Hf2TiNbN4 (I-4m2), neutral hafnium-site vacancy (VHf) (site 2 of 2), cell size N_atoms = 32 | HSE06 | electronic density of states near the Fermi level (within about 0.4 eV) 0.273 states/eV per atom
chalcopyrite AgInS2 (I-42d), V substituting for In, 1 in 10 | DD-RSH-CAM | calculated width of the largest electronic gap close to EF 2.107 eV | calculated occupied-unoccupied gap 2.107 eV | net μ_spin per cell 2 Bohr magnetons | maximum site-projected spin moment 1.838 Bohr magnetons [observed: undoped AgInS2 (chalcopyrite, I-42d): band gap 1.87 eV (300 K)]
Y2Ni2Si (C2/m) | r²SCAN | cell volume per atom 17.8 Å3/atom
Pd5AuAl6 (P2/m), neutral Al vacancy (next to 6 Al, 2 Au and 6 Pd), 24-atom cell, from the pure elements | LDA (remark: doubtful: it includes the strain energy of another functional's geometry) | formation energy E_f 1.89 eV